{"formula": "Co₅W", "sg": "P6̄2m", "case": "Ta-on-W substitution, 1/6 substitution", "xc": "MACE-MPA-0 (machine-learned potential)", "substitution energy E_sub [eV]": -0.5}
{"formula": "Al₄CoRu₃", "sg": "P4/mmm", "case": "Ga-on-Co substitution, 1/4 substitution", "xc": "DFT-LDA", "remark": "doubtful: it includes the strain energy of another functional's geometry", "substitution energy E_sub [eV]": 0.8}